Calculated properties

Q: What does r2SCAN give for ScPd2Ni [P4/mmm] (spins alternating (100) planes) (remark: doubtful: it includes the strain energy of another functional's geometry)?
A: The energy relative to the ferromagnetic start is 14.46 meV per Ni atom.

Task: estimate the r2SCAN result for Ni5Al3 [P3m1] (no spin) (remark: doubtful: it includes the strain energy of another functional's geometry).
Answer: energy relative to the ferromagnetic start 45.50 meV per Ni atom

Task: estimate the AM05 result for the Pt-Ni-Zn compound Pt2NiZn [I4/mmm, No. 139] (AFM stacking of FM (110) layers) (remark: doubtful: it includes the strain energy of another functional's geometry).
Answer: energy relative to the ferromagnetic start 4.50 meV per Ni atom

Q: What does HSE06 give for La2NiAlO6 (lanthanum nickel aluminum oxide) [R-3, No. 148] (non-spin-polarized) (remark: doubtful: it includes the strain energy of another functional's geometry)?
A: The energy relative to the ferromagnetic start is 867.7 meV per Ni atom.

Q: What does vdW-DF give for MgNi2O5 (magnesium nickel oxide) [Cmcm, No. 63] (non-spin-polarized) (remark: doubtful: it includes the strain energy of another functional's geometry)?
A: The energy relative to the ferromagnetic start is 113.2 meV per Ni atom.

Q: What does LDA give for the Pt-Ni compound Pt7Ni2 [P-31m, No. 162] (non-spin-polarized) (remark: doubtful: it includes the strain energy of another functional's geometry)?
A: The energy relative to the ferromagnetic start is 19.75 meV per Ni atom.

Task: estimate the BEEF-vdW result for the Pt-Ni-Ag compound Pt4NiAg [P4/mmm, No. 123] (AFM stacking of FM (110) layers) (remark: doubtful: it includes the strain energy of another functional's geometry).
Answer: energy relative to the ferromagnetic start 70.82 meV per Ni atom

Q: What does TM give for the Pt-Ni-Ga compound Pt4NiGa [Cmmm, No. 65] (non-spin-polarized) (remark: doubtful: it includes the strain energy of another functional's geometry)?
A: The energy relative to the ferromagnetic start is 53.99 meV per Ni atom.

Q: What does optB88-vdW give for LaNi2S4 (lanthanum nickel sulfide) [I41/a, No. 88] (non-spin-polarized) (remark: doubtful: it includes the strain energy of another functional's geometry)?
A: The energy relative to the ferromagnetic start is 16.69 meV per Ni atom.

Q: What does mBEEF give for PdNi [Cmcm] (spins alternating (001) planes) (remark: doubtful: it includes the strain energy of another functional's geometry)?
A: The energy relative to the ferromagnetic start is -104.5 meV per Ni atom.

Q: What does r2SCAN give for Na3NiO2 (sodium nickel oxide) [P42/mnm, No. 136] (non-spin-polarized) (remark: doubtful: it includes the strain energy of another functional's geometry)?
A: The energy relative to the ferromagnetic start is 523.2 meV per Ni atom.

Q: What does BEEF-vdW give for NiBi2O6 (nickel bismuth oxide) [P42/mnm, No. 136] (AFM stacking of FM (001) layers) (remark: doubtful: it includes the strain energy of another functional's geometry)?
A: The energy relative to the ferromagnetic start is 18.58 meV per Ni atom.